{"compound": "reduced-density amorphous InGaZnO4 (ρ = 5.24 g cm⁻³)", "system": "Ga atom (with a share of the trapped electrons; neighbours O at 1.86, 1.89 and 1.90 Å; nearest metal In at 2.64 Å; 4.2 Å from the defect) at interstitial H (charge -1; as a hydroxyl; nearest metals Zn at 2.5 Å, Ga at 2.5 Å, In at 2.6 Å, In at 2.7 Å and Zn at 3.0 Å)", "method": "HSE06 on r²SCAN geometries", "remark": "such values missed their lab check; a learned potential made the glass; metals trap two of the electrons, and in HSE06 such forms are almost never as stable as charge +1; includes a lasting rearrangement of the glass", "⁷¹Ga quadrupolar coupling constant C_Q [MHz]": 15.2, "EFG tensor asymmetry": 0.71}